First-principles data

Compound  Method  Remark  Thermochemical threshold at 0 K [eV]
electron-impact ion-pair formation from gas-phase Lu(OH) giving Lu⁺ + OH⁻  ωB97M-V//ωB97X-D3(BJ)  not checked against measurements  9.57